DFT-r2SCAN gives Y2Re2AlSb (Amm2) (on the lattice of Y2Mn2AlSb) an average DOS within approximately ±0.2 eV of the Fermi level of 0.586 states/eV per atom.
DFT-PBEsol gives the bismuth ruthenium iron oxide Bi2RuFeO6 (R3) (-2% biaxial strain in the (0001) plane) (remark: doubtful: the average over energy may be far from the value at the Fermi level itself, and can even change the other way) an average DOS within approximately ±0.2 eV of the Fermi level of 0.667 states/eV per atom.
DFT-PBE gives NiAl (nickel monoaluminide) (R-3m) (-1.6% uniaxial strain along [1-100]) an average DOS within approximately ±0.2 eV of the Fermi level of 0.402 states/eV per atom and a mean Fermi velocity ⟨vF⟩ of 6.275 10⁵ m/s.
DFT-PBEsol gives the Ni-Hg compound NiHg4 (Im-3m) (remark: doubtful) an average DOS within approximately ±0.2 eV of the Fermi level of 0.250 states/eV per atom.
DFT-PBE predicts that the Fe-Co-Ni compound Fe2Co3Ni3 (Pmmm) (+4.5% biaxial strain in the (001) plane, other dimensions held) has an average DOS within approximately ±0.2 eV of the Fermi level of 0.879 states/eV per atom, a near-EF spin polarization of -64.40 % and a max. atomic spin moment ms of 2.779 Bohr magnetons.
SCAN predicts that the Fe-Co-Ni compound Fe2CoNi (P-6m2) has an average DOS within approximately ±0.2 eV of the Fermi level of 0.984 states/eV per atom, a mean Fermi velocity ⟨vF⟩ of 2.639 10⁵ m/s, a near-EF spin polarization of -73.37 % and a max. atomic spin moment ms of 2.671 Bohr magnetons.
DFT-PBE gives CuSbTe2 (copper antimony ditelluride) (R3m) an average DOS within approximately ±0.2 eV of the Fermi level of 0.370 states/eV per atom.
DFT-PBEsol gives VRh3 (Pm-3m) (+2.4% uniaxial strain along [001]) an average DOS within approximately ±0.2 eV of the Fermi level of 0.626 states/eV per atom, a mean Fermi velocity ⟨vF⟩ of 4.650 10⁵ m/s, a strain energy Es of 7.896 meV/atom and a uniaxial stress (+ tensile, − compressive) of 7.957 GPa.
LAK predicts that ZrTiWSi6 (P2) (+1.5% biaxial strain in the (001) plane) has an average DOS within approximately ±0.2 eV of the Fermi level of 0.241 states/eV per atom.
DFT-PBE gives the Au-Ni-Sn compound Au2Ni3Sn2 (Cm) (-2.4% uniaxial strain along [010]) an average DOS within approximately ±0.2 eV of the Fermi level of 0.649 states/eV per atom, a strain energy Es of 2.250 meV/atom and a uniaxial stress (+ tensile, − compressive) of -1.723 GPa.
DFT-PBEsol predicts that Cu1 O1 Pt1 Se1 (R3m) (-0.5% biaxial strain in the (10-10) plane) has an average DOS within approximately ±0.2 eV of the Fermi level of 0.627 states/eV per atom, a strain energy Es of 0.288 meV/atom and an average in-plane stress (tensile positive) of -0.717 GPa.
PBE+D3(BJ) gives 3R-niobium disulfide an average DOS within approximately ±0.2 eV of the Fermi level of 0.864 states/eV per atom and a mean Fermi velocity ⟨vF⟩ of 2.471 10⁵ m/s.
DFT-PBE gives Mo (Im-3m) (+1.5% biaxial strain in the (001) plane) an average DOS within approximately ±0.2 eV of the Fermi level of 0.636 states/eV per atom, a mean Fermi velocity ⟨vF⟩ of 7.654 10⁵ m/s, a strain energy Es of 11.24 meV/atom and an average in-plane stress (tensile positive) of 7.444 GPa.
DFT-PBEsol gives C1 N4 Ti3 V2 (R-3m) an average DOS within approximately ±0.2 eV of the Fermi level of 0.471 states/eV per atom.
DFT-PBE gives layered perovskite Sr2MoO4 (-1.6% biaxial strain in the (100) plane) an average DOS within approximately ±0.2 eV of the Fermi level of 0.365 states/eV per atom.
DFT-PBE gives the Sc-Ta-Fe-Pt compound ScTaFe3Pt3 (P-4m2) an average DOS within approximately ±0.2 eV of the Fermi level of 0.595 states/eV per atom, a near-EF spin polarization of -85.33 % and a max. atomic spin moment ms of 2.270 Bohr magnetons.